Simulation summary

At the HLE17 level, HfZrO4 (HZO) [P2_1, no. 4] (4/4 SL) shows a calculated band gap of 4.04 eV.
At the rev-vdW-DF2 level, 3R-niobium diselenide shows a calculated band gap of 0.00 eV. In the lab, NbSe2 (2H, P63/mmc) shows a band gap of 0 eV (a metal, no gap).
At the r2SCAN level, NiPtAl4 [P4/mmm] (1 + 1 superlattice) shows an electronic density of states near the Fermi level (within about 0.4 eV) of 0.402 states/eV per atom.
At the MACE-MPA-0 (machine-learned potential) level, InMgPt2 [P4/mmm, no. 123] shows a bulk modulus of 133 GPa.
At the rVV10 level, Cr3Sn2V3 [R32, no. 155] (1/1 SL) (remark: doubtful: it includes the strain energy of another functional's geometry) shows a formation enthalpy of 0.11 eV atom⁻¹.
At the r2SCAN level, NaAgCdSeS [P3m1] (2 + 2 superlattice) shows a mass density of 5.145 g/cm³, a mean NN distance of 2.685 Å, a lattice parameter a of 4.303 Å, a c-axis lattice parameter of 14.27 Å, an average distance from Se to its 7 nearest neighbors of 2.869 Å and an average distance from S to its 7 nearest neighbors of 2.792 Å.
According to r2SCAN, Ba2BiH2Mg2Sb [P4mm, no. 99] (1/1 SL) has a formation enthalpy of -0.83 eV atom⁻¹.
According to r2SCAN, BaCoRhP2 [I-4m2] has a formation enthalpy of -0.95 eV atom⁻¹.
According to r2SCAN, BaCaMg4Sb4 [Cmme] (2 + 2 superlattice) has a mass density of 4.265 g/cm³, a mean NN distance of 2.998 Å, a lattice parameter a of 6.367 Å, a unit-cell parameter b of 14.67 Å, a c-axis lattice parameter of 12.70 Å and an average distance from Ba to its 8 nearest neighbors of 3.728 Å.
At the PBEsol level, Ca2HfSb4Ti [P2_1/m, no. 11] (2/2 SL) shows an electronic density of states near the Fermi level (within about 0.4 eV) of 0.385 states/eV per atom.
According to PBEsol, Rh3Sn [Pm-3m, no. 221] has a volume of 15.0 Å³/atom.
According to optB88-vdW+U+SOC, zircon-type gadolinium arsenate (remark: doubtful) has a hole eff. mass (directional harmonic avg.) of 3.390 mₑ.